{"formula": "Cu3SiS4", "sg": "I-42m", "xc": "r²SCAN", "formation energy [eV/atom]": -0.54}
{"formula": "Pt5PbSi", "sg": "P4/mmm", "case": "neutral vacancy on the Pt sublattice", "xc": "r2SCAN with the RPA's correction", "energy of a vacancy of Pt with the RPA's correction [eV]": 0.50}
{"formula": "Rb5As2Br2", "sg": "Cmce", "xc": "r2SCAN+rVV10", "formation energy [eV/atom]": -1.17}
{"formula": "ScRhSi2", "sg": "Pnma", "xc": "r2SCAN+rVV10", "bulk modulus [GPa]": 154}
{"formula": "Sb2TeSe2", "sg": "R3m", "xc": "r2SCAN+D4", "magnetic moment [μB/atom]": 0.00}
{"formula": "Bi7GaGe8Te20", "sg": "P3m1", "xc": "r2SCAN+D4", "density [g/cm³]": 6.84, "energy above competing phases [meV/atom]": 60}
{"formula": "Sc4BiS2(131)", "sg": "Cmcm", "xc": "r²SCAN", "work function [eV]": 3.42}
{"formula": "Ti2Rh5Al", "sg": "Pbam", "case": "compare: mixture", "xc": "RPBE", "volume in RPBE [Å³ per atom]": 14.52, "formation energy in RPBE [eV per atom]": -0.837}